Formula, Symmetry, Case, Theory, Result
orthorhombic FeAlO₃, -, -, r2SCAN+U, K_0 200 GPa
MgGa₂, Immm, spin-restricted, DFT (r2SCAN), density ρ 4.93 g/cc; crystal binding energy relative to isolated atoms 2.51 eV/atom; N(E_F) 0.346 per eV per atom